Computed values

## CaScSb2 in I4/mmm
r²SCAN results
volume: 28.5 Å³ per atom

## La4GeAsTe2 in P2/m, (010)-plane biaxial strain: -1%
PBEsol results
volume: 30.5 Å³ per atom

## oxygen in P42/mnm, P = 4.5 GPa
r²SCAN+D3(BJ) results
remark: doubtful: two programs disagree under rVV10
volume: 12.8 Å³ per atom

## Ba4NiNbO8 in Cmmm
SevenNet-0 (machine-learned potential) results
volume: 16.4 Å³ per atom